First-principles data

Within r2SCAN, an O atom (bonded to 1 In, 1 Ga and 1 Zn; to 1 In, 1 Ga and 2 Zn without the defect; 2.55 Å from the defect) at an O vacancy (charge 0; the missing O was bonded to 2 In and 1 Ga; nearest metals In at 1.5 Å, In at 2.0 Å, Ga at 2.9 Å, Ga at 3.2 Å and In at 3.2 Å) in amorphous InGaZnO4 with a low mass density of 5.53 g cm⁻³ (remark: not checked against measurements; a learned potential made the glass; with the core hole its sign may differ) is found to have a ΔE_B(O 1s, initial state) with respect to the pristine-film O average of 0.18 eV and an initial-state O 1s core-level binding energy shift relative to the same atom in the defect-free structure of -0.01 eV.